When rhombohedral Y8Si3AsTe4 (R-3m) is calculated with r²SCAN+rVV10, the electrons per atom (filled shells, Y 4d) is 2.0, the electrons per atom (filled shells, Si 3p) is 3.3, the band centre from the Fermi level (filled shells, Si 3p) is -1.67 eV, the electrons per atom (filled shells, As 4s) is 1.5, the band centre from the Fermi level (filled shells, As 4s) is -11.02 eV and the electrons per atom (filled shells, As 4p) is 4.0.